First-principles data

| Formula | Symmetry | Case | Method | Average volume per atom [Å3/atom] |
|---|---|---|---|---|
| Pb3HfTi2O9 | Cmmm | at 6 GPa | r2SCAN | 12.5 |